First-principles data

hybrid DFT (HSE06) gives tetragonal Gd3AlO (gadolinium aluminum oxide) (No. 115) (1.5 GPa) a DOS within ~0.4 eV of E_F of 0.427 states/eV per atom and a maximum local spin moment of 7.106 μ_B.
DFT (PBEsol) predicts that orthorhombic Ba2Pd3Bi3 intermetallic (No. 71) has a DOS within ~0.4 eV of E_F of 0.388 states/eV per atom.
hybrid DFT (HSE06) predicts that orthorhombic InSnBi intermetallic (No. 62) has a DOS within ~0.4 eV of E_F of 0.472 states/eV per atom.
PBEsol+SOC predicts that orthorhombic Fe7Co2Al3 intermetallic (No. 71) (Immm configuration, 67% heteroatomic pairs) has a DOS within ~0.4 eV of E_F of 0.997 states/eV per atom, a maximum local spin moment of 2.371 μ_B and a highest atom-resolved orbital moment m_L in absolute value of 0.074 μ_B.
EV93 predicts that orthorhombic Y5NbZn6 intermetallic (No. 71) has a DOS within ~0.4 eV of E_F of 0.805 states/eV per atom.
DFT (r2SCAN) gives orthorhombic V4Ru8Ga3Si (vanadium ruthenium gallium silicide) (No. 47) (uniaxial [010] strain of -3%, laterally clamped) a DOS within ~0.4 eV of E_F of 0.477 states/eV per atom, an E_strained − E_unstrained of 17.57 meV atom⁻¹ and a σ (uniaxial, tension positive) of -14.48 GPa.
DFT (r2SCAN) predicts that orthorhombic Ti3MoAl2 intermetallic (No. 65) (biaxially strained by +3% in the (100) plane, cell otherwise fixed) has a DOS within ~0.4 eV of E_F of 0.598 states/eV per atom, an E_strained − E_unstrained of 26.75 meV atom⁻¹ and an average in-plane normal stress (+ tensile, − compressive) of 8.805 GPa.
WC gives tetragonal Rh7Co intermetallic (No. 139) a DOS within ~0.4 eV of E_F of 1.361 states/eV per atom and a maximum local spin moment of 1.724 μ_B.